DFT results

* Mg in fcc Ir (at the Σ3 (112)[11̄0] STGB), 1.38 solute atoms per nm²: RPBE (remark: the same calculation in r2SCAN missed its lab check) ΔE_seg of the lowest-energy segregation site vs. the most stable bulk Ir site (negative = favourable) -0.08 eV